Relaxed structures from a DFT study of interstitial Cu at the I2 stacking fault on (0001) in CdSe (P63mc)

They can include metastable forms, forms that only their symmetry keeps from distorting, and reference structures, such as a clean host or a free molecule. Many lattices were held, and may come from another functional. Learned potentials proposed many of the starting structures, and made any amorphous part.

A periodic cell with the fault and a point defect at one site (96 Cd, 1 Cu and 96 Se atoms, charge +1), relaxed in r2SCAN:
193
Lattice="13.0401 -7.5287 0 0 15.0574 0 -2.1733 -1.2548 28.355" pbc="T T T"
Se 6.517 -3.762 2.654
Se 10.866 -3.766 2.654
Se -0.007 -0.002 2.655
Se 4.344 -0.001 2.657
Se 8.695 -0.003 2.654
Se 2.17 3.764 2.657
Se 6.517 3.764 2.656
Se 10.861 3.763 2.654
Se -0.001 7.527 2.653
Se 4.344 7.534 2.654
Se 8.688 7.526 2.654
Se 2.17 11.296 2.654
Cd 10.859 -6.275 3.519
Cd 4.343 -2.51 3.52
Cd 8.692 -2.513 3.518
Cd 2.166 1.253 3.51
Cd 6.521 1.252 3.51
Cd 10.867 1.254 3.518
Cd -0.004 5.019 3.519
Cd 4.344 5.024 3.51
Cd 8.69 5.019 3.52
Cd 2.169 8.787 3.518
Cd 6.518 8.787 3.518
Cd -0.006 12.545 3.518
Se 10.849 -6.269 6.193
Se 4.339 -2.502 6.199
Se 8.692 -2.509 6.193
Se 2.156 1.258 6.189
Se 6.521 1.257 6.188
Se 10.868 1.259 6.193
Se -0.009 5.028 6.198
Se 4.338 5.038 6.188
Se 8.685 5.027 6.198
Se 2.163 8.801 6.193
Se 6.514 8.801 6.193
Se -0.016 12.548 6.193
Cd -0.02 0.001 7.044
Cd 4.338 0.009 7.023
Cd 8.697 0.001 7.045
Cd 2.165 3.773 7.021
Cd 6.51 3.771 7.022
Cd 4.338 7.55 7.044
Cd 10.862 -3.763 7.064
Cd 6.516 -3.749 7.065
Cd 10.854 3.765 7.065
Cd 0 7.537 7.064
Cd 8.676 7.536 7.065
Cd 2.161 11.308 7.064
Se 10.89 -3.78 9.741
Se 6.518 -3.717 9.742
Se -0.071 -0.028 9.722
Se 8.746 -0.026 9.723
Se 4.337 0.072 9.728
Se 2.222 3.741 9.727
Se 6.451 3.738 9.727
Se 10.825 3.747 9.741
Se 0.029 7.521 9.741
Se 8.648 7.517 9.741
Se 4.339 7.61 9.722
Se 2.16 11.341 9.741
Cu 4.334 2.513 9.791
Cd 10.816 -6.283 10.642
Cd 8.721 -2.526 10.644
Cd 10.9 1.244 10.645
Cd 2.16 8.835 10.645
Cd 6.519 8.834 10.644
Cd -0.044 12.53 10.643
Cd 4.338 -2.541 10.685
Cd 2.016 1.179 10.714
Cd 6.656 1.178 10.716
Cd -0.041 5.046 10.685
Cd 8.714 5.041 10.684
Cd 4.338 5.198 10.714
Se 10.849 -6.275 13.297
Se 4.343 -2.477 13.32
Se 8.704 -2.506 13.299
Se 2.154 1.256 13.335
Se 6.53 1.256 13.337
Se 10.876 1.253 13.299
Se 0.016 5.015 13.32
Se 4.343 5.045 13.335
Se 8.668 5.015 13.319
Se 2.172 8.808 13.299
Se 6.514 8.808 13.299
Se -0.02 12.551 13.298
Cd 8.689 -5.01 14.207
Cd 2.144 -1.263 14.216
Cd 6.541 -1.263 14.217
Cd 10.873 -1.252 14.201
Cd -0.033 2.505 14.217
Cd 4.342 2.52 14.182
Cd 8.718 2.505 14.217
Cd 2.166 6.313 14.217
Cd 6.519 6.313 14.217
Cd 10.851 6.277 14.199
Cd -0.003 10.048 14.207
Cd 4.343 10.059 14.201
Se 4.346 2.511 16.834
Se 10.862 6.274 16.85
Se 8.692 -5.017 16.856
Se 2.169 -1.256 16.862
Se 6.523 -1.256 16.863
Se 10.87 -1.256 16.851
Se -0.006 2.509 16.862
Se 8.698 2.509 16.863
Se 2.172 6.281 16.862
Se 6.52 6.281 16.862
Se -0.001 10.04 16.856
Se 4.346 10.045 16.851
Cd -0.007 -0.002 17.748
Cd 4.346 0.005 17.736
Cd 8.7 -0.002 17.749
Cd 2.174 3.764 17.735
Cd 6.517 3.764 17.735
Cd 4.346 7.538 17.749
Cd 6.519 -3.767 17.752
Cd 10.862 -3.761 17.752
Cd 10.87 3.769 17.751
Cd -0.004 7.533 17.752
Cd 8.697 7.533 17.751
Cd 2.172 11.291 17.751
Se 6.528 -3.772 20.404
Se 10.875 -3.77 20.405
Se 0.007 -0.007 20.402
Se 4.354 -0.006 20.391
Se 8.702 -0.008 20.402
Se 2.183 3.756 20.391
Se 6.526 3.756 20.391
Se 10.876 3.759 20.404
Se 0.007 7.522 20.404
Se 4.354 7.523 20.402
Se 8.703 7.522 20.403
Se 2.182 11.286 20.404
Cd 8.702 -5.027 21.284
Cd 2.184 -1.26 21.278
Cd 6.526 -1.26 21.277
Cd 10.875 -1.262 21.286
Cd 0.011 2.503 21.278
Cd 4.355 2.502 21.277
Cd 8.7 2.504 21.275
Cd 2.182 6.264 21.277
Cd 6.528 6.264 21.276
Cd 10.876 6.267 21.286
Cd 0.008 10.031 21.284
Cd 4.355 10.031 21.285
Se 8.701 -5.031 23.941
Se 2.181 -1.264 23.937
Se 6.526 -1.265 23.936
Se 10.874 -1.266 23.942
Se 0.009 2.498 23.936
Se 4.353 2.498 23.934
Se 8.7 2.499 23.934
Se 2.181 6.261 23.935
Se 6.527 6.262 23.934
Se 10.875 6.263 23.942
Se 0.007 10.028 23.941
Se 4.354 10.027 23.941
Cd 6.528 -3.774 24.81
Cd 10.876 -3.777 24.811
Cd 0.009 -0.01 24.813
Cd 4.354 -0.011 24.811
Cd 8.699 -0.01 24.808
Cd 2.181 3.753 24.811
Cd 6.526 3.752 24.807
Cd 10.872 3.752 24.81
Cd 0.009 7.517 24.81
Cd 4.354 7.515 24.808
Cd 8.699 7.516 24.811
Cd 2.181 11.284 24.81
Se 6.526 -3.774 27.474
Se 10.872 -3.775 27.474
Se 0.005 -0.01 27.476
Se 4.352 -0.01 27.475
Se 8.699 -0.009 27.472
Se 2.179 3.755 27.475
Se 6.525 3.754 27.471
Se 10.871 3.754 27.474
Se 0.005 7.52 27.474
Se 4.352 7.519 27.472
Se 8.697 7.518 27.474
Se 2.179 11.284 27.474
Cd 8.699 -5.029 28.34
Cd 2.179 -1.265 28.342
Cd 6.527 -1.265 28.34
Cd 0.005 2.5 28.342
Cd 4.352 2.5 28.34
Cd 8.697 2.5 28.34
Cd -2.168 6.264 28.339
Cd 2.179 6.265 28.34
Cd 6.524 6.263 28.34
Cd 0.005 10.029 28.34
Cd 4.352 10.028 28.339
Cd -2.17 13.792 28.34

A periodic cell with the fault and a point defect at one site (96 Cd, 1 Cu and 96 Se atoms, charge +1), relaxed in r2SCAN:
193
Lattice="13.0401 -7.5287 0 0 15.0574 0 -2.1733 -1.2548 28.355" pbc="T T T"
Cd 10.867 -3.768 0.001
Cd 4.345 -0.003 0
Cd 8.69 -0.002 -0.002
Cd 13.038 -0.004 0.001
Cd 2.171 3.762 0
Cd 6.516 3.761 -0.002
Cd 10.866 3.762 0.002
Cd 4.345 7.525 -0.002
Cd 8.693 7.527 0.002
Cd 13.038 7.526 0.001
Cd 2.171 11.292 0.001
Cd 6.517 11.291 0
Se 6.517 -3.769 2.664
Se 10.864 -3.769 2.665
Se -0.003 -0.005 2.665
Se 4.344 -0.005 2.664
Se 8.69 -0.004 2.662
Se 2.171 3.76 2.664
Se 6.515 3.759 2.662
Se 10.864 3.759 2.666
Se -0.003 7.524 2.664
Se 4.344 7.523 2.662
Se 8.69 7.524 2.666
Se 2.17 11.289 2.665
Cd 10.864 -6.279 3.532
Cd 4.344 -2.514 3.53
Cd 8.69 -2.513 3.529
Cd 6.518 1.25 3.531
Cd 10.863 1.249 3.53
Cd 2.171 1.25 3.53
Cd -0.003 5.015 3.53
Cd 4.344 5.015 3.531
Cd 8.688 5.013 3.528
Cd 2.171 8.778 3.529
Cd 6.515 8.778 3.53
Cd -0.003 12.543 3.532
Se 10.866 -6.275 6.203
Se 4.351 -2.513 6.2
Se 8.694 -2.509 6.199
Se 2.177 1.254 6.202
Se 6.525 1.252 6.2
Se 10.866 1.25 6.2
Se 0.002 5.02 6.2
Se 4.349 5.02 6.2
Se 8.692 5.015 6.198
Se 2.177 8.779 6.199
Se 6.519 8.781 6.2
Se 0.001 12.543 6.203
Cd 6.524 -3.768 7.064
Cd 10.868 -3.762 7.059
Cd 0.002 -0.002 7.052
Cd 4.352 -0.003 7.059
Cd 8.695 -0.003 7.072
Cd 2.175 3.766 7.059
Cd 6.519 3.76 7.064
Cd 10.864 3.76 7.058
Cd 0.002 7.53 7.064
Cd 4.348 7.526 7.073
Cd 8.691 7.524 7.058
Cd 2.178 11.288 7.059
Se 6.526 -3.765 9.738
Se 10.869 -3.756 9.735
Se 0.003 0 9.74
Se 4.357 -0.002 9.735
Se 8.697 0 9.748
Se 2.178 3.773 9.736
Se 6.52 3.763 9.739
Se 10.863 3.759 9.735
Se 0.003 7.533 9.738
Se 4.35 7.529 9.748
Se 8.689 7.526 9.735
Se 2.183 11.288 9.735
Cd 10.853 -6.264 10.56
Cd 4.352 -2.51 10.594
Cd 8.692 -2.509 10.609
Cd 2.193 1.265 10.561
Cd 6.526 1.259 10.608
Cd 10.872 1.251 10.609
Cd 0.003 5.023 10.594
Cd 4.354 5.02 10.608
Cd 8.694 5.018 10.594
Cd 2.175 8.78 10.609
Cd 6.521 8.788 10.608
Cd 0.003 12.529 10.559
Cu -0.001 -0.001 13.232
Se 10.916 -6.3 13.266
Se 4.403 -2.539 13.268
Se 8.73 -2.522 13.283
Se 2.125 1.227 13.267
Se 6.493 1.234 13.282
Se 10.864 1.293 13.283
Se 4.315 5.006 13.283
Se 8.64 4.989 13.268
Se 0.003 5.084 13.268
Se 2.181 8.822 13.283
Se 6.551 8.762 13.283
Se 0.001 12.604 13.265
Cd 8.657 -4.995 14.23
Cd 6.559 -1.269 14.188
Cd 10.866 -1.213 14.188
Cd 4.384 2.531 14.229
Cd 8.663 2.487 14.188
Cd 2.18 6.316 14.188
Cd 6.485 6.258 14.188
Cd 0.003 9.996 14.23
Cd 4.382 10.017 14.188
Cd 2.306 -1.33 14.253
Cd 0 2.663 14.253
Cd 10.736 6.199 14.255
Se 6.532 -1.261 16.842
Se 10.871 -1.239 16.842
Se 8.681 2.506 16.842
Se 2.173 6.289 16.842
Se 6.51 6.266 16.842
Se 4.362 10.036 16.842
Se 8.713 -5.028 16.864
Se 2.185 -1.26 16.875
Se 0 2.524 16.875
Se 4.328 2.5 16.863
Se 10.855 6.268 16.877
Se 0.001 10.062 16.864
Cd 6.53 -3.766 17.747
Cd 0 0.001 17.734
Cd 6.512 3.761 17.747
Cd 0.002 7.54 17.747
Cd 10.866 -3.735 17.762
Cd 4.372 -0.011 17.761
Cd 8.695 0.001 17.752
Cd 10.844 3.75 17.762
Cd 2.175 3.793 17.761
Cd 4.348 7.532 17.752
Cd 8.668 7.518 17.762
Cd 2.198 11.279 17.762
Se 6.523 -3.762 20.399
Se 10.866 -3.756 20.409
Se 0 0.003 20.388
Se 4.352 0.002 20.409
Se 8.694 0.003 20.403
Se 2.175 3.772 20.409
Se 6.519 3.767 20.398
Se 10.865 3.764 20.409
Se 0.001 7.534 20.399
Se 4.348 7.532 20.403
Se 8.69 7.531 20.409
Se 2.178 11.293 20.41
Cd 8.693 -5.015 21.294
Cd 2.172 -1.251 21.286
Cd 6.525 -1.255 21.295
Cd 10.869 -1.245 21.295
Cd 0.001 2.511 21.286
Cd 4.349 2.513 21.292
Cd 8.689 2.511 21.295
Cd 2.173 6.283 21.294
Cd 6.516 6.273 21.294
Cd 10.869 6.278 21.286
Cd 0.001 10.04 21.294
Cd 4.354 10.04 21.295
Se 8.689 -5.021 23.946
Se 2.167 -1.256 23.94
Se 6.516 -1.259 23.948
Se 10.863 -1.255 23.948
Se -0.005 2.506 23.94
Se 4.342 2.508 23.945
Se 8.687 2.507 23.947
Se 2.168 6.274 23.947
Se 6.514 6.27 23.947
Se 10.863 6.273 23.94
Se -0.005 10.037 23.946
Se 4.344 10.036 23.948
Cd 6.516 -3.767 24.83
Cd 10.863 -3.767 24.822
Cd -0.005 -0.002 24.825
Cd 4.34 -0.003 24.821
Cd 8.688 -0.002 24.828
Cd 2.167 3.762 24.821
Cd 6.514 3.762 24.83
Cd 10.861 3.764 24.823
Cd -0.005 7.528 24.83
Cd 4.342 7.526 24.827
Cd 8.689 7.525 24.823
Cd 2.169 11.293 24.822
Se 6.519 -3.768 27.487
Se 10.865 -3.767 27.481
Se -0.002 -0.002 27.483
Se 4.344 -0.003 27.48
Se 8.692 -0.002 27.485
Se 2.17 3.761 27.479
Se 6.518 3.762 27.487
Se 10.864 3.763 27.482
Se -0.002 7.527 27.487
Se 4.345 7.526 27.485
Se 8.692 7.525 27.482
Se 2.171 11.291 27.481

A periodic cell with the fault and a point defect at one site (96 Cd, 1 Cu and 96 Se atoms, charge +1), relaxed in r2SCAN:
193
Lattice="13.0401 -7.5287 0 0 15.0574 0 -2.1733 -1.2548 28.355" pbc="T T T"
Cd 13.035 -7.522 0.014
Cd 6.516 -3.756 0.017
Cd 10.864 -3.757 0.018
Cd 4.343 0.006 0.015
Cd 8.691 0.006 0.013
Cd 13.037 0.007 0.017
Cd 2.169 3.772 0.015
Cd 6.518 3.772 0.016
Cd 10.863 3.772 0.017
Cd 4.343 7.538 0.013
Cd 8.69 7.536 0.017
Cd 2.17 11.301 0.019
Se 6.512 -3.759 2.674
Se 10.859 -3.76 2.676
Se -0.008 0.004 2.673
Se 4.339 0.004 2.673
Se 8.686 0.004 2.671
Se 2.165 3.769 2.673
Se 6.512 3.769 2.674
Se 10.859 3.769 2.674
Se -0.007 7.533 2.674
Se 4.339 7.534 2.671
Se 8.686 7.533 2.674
Se 2.166 11.298 2.676
Cd 10.859 -6.27 3.547
Cd 4.339 -2.504 3.549
Cd 8.685 -2.505 3.546
Cd 2.165 1.259 3.545
Cd 6.512 1.259 3.544
Cd 10.858 1.259 3.544
Cd -0.007 5.024 3.548
Cd 4.338 5.025 3.544
Cd 8.685 5.024 3.547
Cd 2.166 8.788 3.545
Cd 6.511 8.788 3.544
Cd -0.009 12.553 3.547
Se 10.862 -6.27 6.21
Se 4.343 -2.504 6.212
Se 8.688 -2.505 6.209
Se 2.168 1.259 6.209
Se 6.515 1.259 6.208
Se 10.862 1.259 6.207
Se -0.004 5.024 6.211
Se 4.341 5.024 6.208
Se 8.689 5.024 6.21
Se 2.169 8.788 6.209
Se 6.515 8.788 6.208
Se -0.006 12.553 6.21
Cd 6.516 -3.761 7.076
Cd 10.862 -3.76 7.073
Cd -0.005 0.005 7.077
Cd 4.342 0.006 7.077
Cd 8.689 0.005 7.076
Cd 2.169 3.768 7.077
Cd 6.515 3.769 7.072
Cd 10.861 3.767 7.076
Cd -0.006 7.535 7.076
Cd 4.342 7.534 7.076
Cd 8.687 7.534 7.076
Cd 2.168 11.297 7.073
Se 6.522 -3.768 9.746
Se 10.867 -3.765 9.743
Se -0.001 -0.003 9.748
Se 4.348 -0.001 9.748
Se 8.695 -0.002 9.745
Se 2.174 3.764 9.747
Se 6.52 3.763 9.742
Se 10.864 3.76 9.745
Se -0.001 7.531 9.745
Se 4.347 7.53 9.745
Se 8.69 7.526 9.746
Se 2.174 11.292 9.743
Cd 10.863 -6.275 10.601
Cd 4.348 -2.514 10.601
Cd 8.695 -2.512 10.606
Cd 2.173 1.253 10.598
Cd 6.523 1.254 10.601
Cd 10.866 1.252 10.613
Cd -0.002 5.021 10.6
Cd 4.349 5.02 10.601
Cd 8.692 5.017 10.606
Cd 2.174 8.783 10.606
Cd 6.52 8.781 10.613
Cd -0.002 12.542 10.601
Se 10.864 -6.282 13.276
Se 4.357 -2.521 13.277
Se 8.7 -2.516 13.279
Se 2.178 1.249 13.286
Se 6.532 1.247 13.277
Se 10.872 1.249 13.287
Se 0.003 5.022 13.276
Se 4.353 5.021 13.276
Se 8.697 5.012 13.279
Se 2.179 8.78 13.279
Se 6.526 8.777 13.288
Se -0.002 12.536 13.276
Cd 2.177 -1.281 14.107
Cd 6.526 -1.262 14.137
Cd -0.013 2.515 14.106
Cd 4.369 2.514 14.107
Cd 2.178 6.269 14.138
Cd 10.87 6.267 14.138
Cd 8.695 -5.021 14.151
Cd 10.867 -1.259 14.151
Cd 8.702 2.507 14.151
Cd 6.53 6.268 14.151
Cd 0.007 10.027 14.151
Cd 4.351 10.027 14.151
Se 8.725 -5.046 16.824
Se 6.575 -1.288 16.811
Se 10.904 -1.272 16.825
Se 2.177 -1.206 16.811
Cu 2.18 1.247 16.764
Se 0.054 2.476 16.811
Se 4.303 2.476 16.812
Se 8.672 2.483 16.825
Se 10.822 6.24 16.812
Se 2.178 6.324 16.812
Se 6.491 6.256 16.825
Se 0 10.066 16.824
Se 4.358 10.066 16.824
Cd 6.557 -3.79 17.732
Cd 8.732 -0.021 17.733
Cd 10.841 3.738 17.732
Cd 8.664 7.506 17.731
Cd 0.004 7.56 17.733
Cd 4.353 7.56 17.733
Cd 10.833 -3.747 17.771
Cd -0.122 -0.078 17.806
Cd 4.479 -0.082 17.805
Cd 6.564 3.781 17.772
Cd 2.179 3.904 17.807
Cd 2.18 11.241 17.771
Se 6.532 -3.771 20.388
Se 10.878 -3.772 20.406
Se -0.008 -0.012 20.43
Se 4.363 -0.011 20.428
Se 8.703 -0.011 20.388
Se 2.179 3.774 20.43
Se 6.52 3.757 20.407
Se 10.865 3.757 20.387
Se 0.007 7.531 20.388
Se 4.349 7.531 20.388
Se 8.693 7.519 20.387
Se 2.179 11.296 20.407
Cd 8.695 -5.034 21.29
Cd 2.178 -1.26 21.307
Cd 6.548 -1.274 21.309
Cd 10.879 -1.251 21.291
Cd 0.004 2.506 21.307
Cd 4.354 2.506 21.306
Cd 8.703 2.494 21.292
Cd 2.178 6.298 21.309
Cd 6.518 6.278 21.291
Cd 10.846 6.254 21.308
Cd -0.005 10.036 21.291
Cd 4.363 10.035 21.291
Se 8.693 -5.023 23.942
Se 10.868 -1.257 23.942
Se 8.69 2.506 23.943
Se 6.515 6.272 23.943
Se -0.003 10.04 23.942
Se 4.346 10.04 23.942
Se 2.172 -1.255 23.954
Se 6.523 -1.259 23.956
Se -0.001 2.508 23.954
Se 4.344 2.508 23.953
Se 2.171 6.279 23.956
Se 10.86 6.27 23.955
Cd 6.521 -3.771 24.837
Cd 10.862 -3.765 24.836
Cd -0.006 -0.003 24.839
Cd 4.348 -0.003 24.84
Cd 8.698 -0.001 24.837
Cd 2.172 3.768 24.84
Cd 6.52 3.764 24.836
Cd 10.862 3.758 24.837
Cd -0.005 7.533 24.837
Cd 4.348 7.533 24.837
Cd 8.685 7.527 24.837
Cd 2.171 11.289 24.836
Se 6.517 -3.759 27.491
Se 10.862 -3.757 27.489
Se -0.004 0.007 27.492
Se 4.343 0.007 27.493
Se 8.691 0.007 27.491
Se 2.17 3.772 27.493
Se 6.517 3.772 27.49
Se 10.863 3.77 27.491
Se -0.005 7.537 27.491
Se 4.344 7.537 27.491
Se 8.689 7.536 27.491
Se 2.17 11.299 27.49

A periodic cell with the fault and a point defect at one site (96 Cd, 1 Cu and 96 Se atoms, charge +1), relaxed in r2SCAN:
193
Lattice="13.0401 -7.5287 0 0 15.0574 0 -2.1733 -1.2548 28.355" pbc="T T T"
Cd 10.868 -3.77 0.01
Cd 4.343 0.001 0.015
Cd 8.69 -0.002 -0.001
Cd 2.17 3.763 0.016
Cd 6.516 3.764 0.009
Cd 10.869 3.767 0.007
Cd 0 7.527 0.003
Cd 4.344 7.53 0
Cd 8.691 7.531 0.004
Cd 13.037 7.525 0.009
Cd 2.167 11.294 0.008
Cd 6.516 11.288 0
Se 6.52 -3.775 2.662
Se 10.872 -3.777 2.671
Se 0.006 -0.008 2.672
Se 4.346 -0.008 2.676
Se 8.694 -0.009 2.661
Se 2.175 3.75 2.677
Se 6.519 3.755 2.671
Se 10.873 3.758 2.668
Se 0.003 7.514 2.665
Se 4.349 7.517 2.663
Se 8.7 7.522 2.666
Se 2.171 11.286 2.67
Cd 10.873 -6.286 3.547
Cd 4.348 -2.521 3.538
Cd 8.695 -2.52 3.527
Cd 6.523 1.244 3.54
Cd 10.87 1.244 3.528
Cd 0.004 5.008 3.547
Cd 4.346 5.01 3.545
Cd 8.695 5.01 3.531
Cd 2.176 8.774 3.531
Cd 6.523 8.772 3.53
Cd 2.174 1.244 3.559
Cd 0.002 12.543 3.551
Se 10.884 -6.288 6.214
Se 4.357 -2.522 6.206
Se 8.703 -2.522 6.194
Se 2.184 1.243 6.23
Se 6.531 1.243 6.208
Se 10.879 1.242 6.195
Se 0.014 5.003 6.214
Se 4.35 5.006 6.214
Se 8.703 5.008 6.198
Se 2.182 8.772 6.198
Se 6.532 8.77 6.197
Se 0.009 12.543 6.218
Cd 6.533 -3.779 7.063
Cd 10.873 -3.774 7.068
Cd 0.011 -0.01 7.102
Cd 4.362 -0.015 7.077
Cd 8.708 -0.014 7.063
Cd 10.873 3.749 7.064
Cd 2.183 3.752 7.099
Cd 6.532 3.755 7.066
Cd 0.011 7.518 7.066
Cd 4.358 7.521 7.064
Cd 8.704 7.516 7.066
Cd 2.183 11.278 7.067
Se 6.54 -3.778 9.734
Se 10.872 -3.769 9.74
Se 8.715 -0.012 9.734
Se 6.533 3.761 9.739
Se 10.871 3.751 9.736
Se 0.015 7.518 9.737
Se 4.359 7.53 9.734
Se 8.709 7.519 9.737
Se 2.182 11.281 9.741
Se 0.011 -0.007 9.781
Se 4.383 -0.022 9.759
Se 2.184 3.754 9.779
Cd 10.864 -6.269 10.614
Cd 4.364 -2.544 10.597
Cd 8.701 -2.515 10.614
Cd 2.211 1.231 10.551
Cd 10.884 1.243 10.605
Cd 6.558 1.256 10.597
Cd -0.006 5.016 10.612
Cd 4.369 5.027 10.595
Cd 8.707 5.015 10.608
Cd 2.183 8.771 10.608
Cd 6.537 8.772 10.605
Cd 0.003 12.522 10.597
Se 10.862 -6.268 13.283
Se 4.375 -2.535 13.272
Se 8.689 -2.503 13.283
Se 6.56 1.248 13.271
Se 10.88 1.243 13.274
Se 2.179 1.261 13.349
Se -0.004 5.027 13.281
Se 8.7 5.018 13.278
Se 4.347 5.077 13.269
Se 2.18 8.784 13.278
Se 6.54 8.784 13.274
Se -0.042 12.527 13.272
Cd 2.159 -1.386 14.079
Cd 4.46 2.6 14.077
Cd 8.694 -5.004 14.17
Cd 6.522 -1.252 14.171
Cd 10.858 -1.257 14.17
Cd -0.046 2.541 14.177
Cd 8.731 2.516 14.154
Cd 2.151 6.286 14.175
Cd 6.545 6.288 14.162
Cd 10.849 6.292 14.174
Cd 0.005 10.017 14.162
Cd 4.362 10.009 14.154
Cu 2.849 0.862 15.668
Se 8.701 -5.028 16.832
Se 6.552 -1.268 16.834
Se 10.881 -1.251 16.832
Se 2.168 -1.19 16.826
Se -0.005 2.516 16.841
Se 4.288 2.488 16.822
Se 8.7 2.491 16.819
Se 2.169 6.295 16.833
Se 6.497 6.265 16.825
Se 10.85 6.273 16.833
Se 4.37 10.049 16.818
Se -0.001 10.067 16.825
Cd 6.546 -3.775 17.745
Cd 10.853 -3.753 17.743
Cd 8.721 -0.009 17.746
Cd 6.579 3.774 17.726
Cd 10.855 3.771 17.736
Cd 4.339 7.542 17.735
Cd 8.673 7.523 17.728
Cd -0.002 7.554 17.729
Cd 2.197 11.238 17.727
Cd 4.452 -0.056 17.85
Cd -0.061 0.017 17.764
Cd 2.131 3.814 17.763
Se 6.512 -3.756 20.396
Se 10.853 -3.751 20.396
Se -0.018 0.014 20.406
Se 8.686 0.011 20.397
Se 2.157 3.78 20.406
Se 6.498 3.766 20.37
Se 10.849 3.776 20.388
Se -0.01 7.545 20.384
Se 4.333 7.545 20.388
Se 8.678 7.536 20.384
Se 2.165 11.317 20.371
Se 4.344 0.006 20.456
Cd 8.684 -5.015 21.286
Cd 6.537 -1.26 21.313
Cd 2.144 -1.247 21.3
Cd 10.863 -1.241 21.288
Cd -0.02 2.526 21.296
Cd 4.329 2.537 21.301
Cd 8.677 2.521 21.283
Cd 2.159 6.297 21.287
Cd 6.505 6.282 21.269
Cd 10.844 6.282 21.287
Cd -0.012 10.054 21.269
Cd 4.334 10.054 21.283
Se 8.683 -5.018 23.94
Se 2.158 -1.252 23.949
Se 10.858 -1.25 23.942
Se -0.011 2.514 23.947
Se 4.335 2.517 23.949
Se 8.679 2.516 23.936
Se 2.161 6.279 23.94
Se 6.509 6.274 23.925
Se 10.855 6.278 23.939
Se -0.008 10.046 23.925
Se 4.332 10.045 23.936
Se 6.514 -1.253 23.96
Cd 6.51 -3.769 24.831
Cd 10.854 -3.76 24.828
Cd -0.016 0.005 24.834
Cd 4.334 0.004 24.828
Cd 8.689 0.009 24.831
Cd 2.159 3.772 24.832
Cd 6.511 3.772 24.833
Cd 10.857 3.767 24.816
Cd -0.01 7.54 24.821
Cd 4.339 7.532 24.813
Cd 8.679 7.529 24.822
Cd 2.159 11.294 24.833
Se 6.52 -3.77 27.487
Se 10.865 -3.767 27.486
Se -0.004 0 27.49
Se 4.341 0 27.485
Se 8.692 0.001 27.487
Se 2.168 3.763 27.488
Se 6.518 3.764 27.488
Se 10.864 3.765 27.475
Se -0.003 7.532 27.479
Se 4.345 7.526 27.473
Se 8.692 7.525 27.48
Se 2.168 11.294 27.488
